Simulation summary

compound	system	theory	remark	result
Yb-doped polar orthorhombic Hf$_{0.5}$Zr$_{0.5}$O$_{2}$ (Pca2₁) with Yb on 6.25% of cation sites and charge-compensating vacancies on 1.56% of O sites	cell and ions relaxed to zero stress, single Hf$_{15}$Zr$_{15}$Yb$_{2}$O$_{63}$ SQS cell	r2SCAN meta-GGA	not checked against measurements	unit-cell parameter a 5.274 Å; unit-cell dimension along the b axis 5.063 Å; cell parameter c 5.102 Å
bare, unpassivated amorphous InGaZnO$_{4}$	W atom (bonded to 6 F, and to O of the surface) of intact adsorbed WF6, adsorbed at an areal density of 0.86/nm²	r2SCAN on r2SCAN+rVV10 geometries	one small patch, and a learned potential made the glass; partly dissociated, with a bond stretched by over 18%; a bond of the surface opens	initial-state Bader charge of W (no core hole) 3.31 e